First-principles data

A substitutional cadmium impurity at the indium site (Cd_{In}) in InPt2ScSr (I-4m2, no. 119) (substituted fraction x = 1/5) was studied in r²SCAN, where its lattice constant a equals 4.352 angstrom, its cell parameter along the c axis equals 12.06 angstrom, its average bond length at the dopant site (8 nearest neighbors) equals 2.926 angstrom and its relative change in mean atomic volume equals -0.151 %.

Within PBEsol, Sn3Y5(101) (I4/mcm, no. 140) (thickness t = 13.5 Å) is found to have a γ_surf of 1.1 J/m^2.

CuAgLa2(110) (P4/mmm, no. 123) (thickness t = 5.2 Å) was studied in WC (remark: doubtful: it includes the strain energy of another functional's geometry), where its γ_surf equals 0.9 J/m^2.

Within PBEsol, Ni4PtHf (F-43m, no. 216) is found to have a lattice constant a of 6.675 angstrom.